DFT results

According to DFT (LDA), monoclinic Cd₂VAsO₇ [C2/m, no. 12] (strained +3.6% in shear between [100] and [010]) has a conduction-band effective mass of 1.95 m_0.
According to DFT-PBE, KInPI [R3m] has a conduction-band effective mass of 0.12 m_0.
At the DFT (r2SCAN) level, MgZnSc4O8 [F-43m] (-1.2% uniaxial strain along [001]) shows a conduction-band effective mass of 0.62 m_0.
At the GLLB-SC level, tetragonal Pb₂ZrSnO₆ [P4mm, no. 99] shows a conduction-band effective mass of 0.40 m_0.
At the DFT-PBEsol level, trigonal Y₂Al₃BN₆ [P3m1, no. 156] shows a conduction-band effective mass of 0.25 m_0.
At the DFT-PBEsol level, rhombohedral NaNbO₃ (sodium niobate) [R3m, no. 160] (strained +4.5% in shear between [11̄00] and [112̄0]) shows a conduction-band effective mass of 0.47 m_0.
At the DFT-PBEsol level, an isolated sheet of HfSn₃Se₆S₂ (-0.75% in-plane biaxial strain) (remark: doubtful: the gap is so narrow that the bands may be inverted) shows a conduction-band effective mass of 0.39 m_0.
At the DFT-PBEsol level, NaZnHCl2 [Pmmm] shows a conduction-band effective mass of 0.76 m_0.
At the DFT-PBEsol level, zircon (ZrSiO₄) ((001) plane strained biaxially by -0.75%) (remark: doubtful) shows a conduction-band effective mass of 2.75 m_0.
At the DFT-PBE level, rhombohedral ordered Mg₀.₂₅Cd₀.₂₅Zn₀.₅O [R3m, no. 160] ((0001) plane strained biaxially by -0.75%) shows a conduction-band effective mass of 0.16 m_0.
At the DFT (r2SCAN) level, half-Heusler HfNiSi shows a conduction-band effective mass of 0.65 m_0.
According to DFT (LDA), orthorhombic ordered GaP₀.₇₅As₀.₂₅ [Amm2, no. 38] (remark: doubtful) has a conduction-band effective mass of 0.18 m_0.